Computed values

formula	symmetry	functional	result
CaAs2Se4	#15	r2SCAN	energy cost of exfoliation per unit area (ΔE_exf) 6.8 meV/Å²
Ni14O13F2	R-3m	r²SCAN+U+rVV10	energy cost of exfoliation per unit area (ΔE_exf) 24.7 meV/Å²
SnGeS3	P21/m	rev-vdW-DF2	energy cost of exfoliation per unit area (ΔE_exf) 19.0 meV/Å²
Ge3TaSb23Se43	R3	r²SCAN+rVV10	energy cost of exfoliation per unit area (ΔE_exf) 7.3 meV/Å²; depth of the highest occupied state below the vacuum level in an isolated layer 5.61 eV; net sheet magnetisation of a free-standing layer 0 μB per nm²; calculated Eg(monolayer) − Eg(bulk) 0.09 eV; vacuum potential step across an isolated monolayer 0.08 eV
litharge (PbO)	-	r²SCAN+rVV10	energy cost of exfoliation per unit area (ΔE_exf) 22.4 meV/Å²
Hf2SeBr2	#194	r²SCAN+D4	energy cost of exfoliation per unit area (ΔE_exf) 13.0 meV/Å²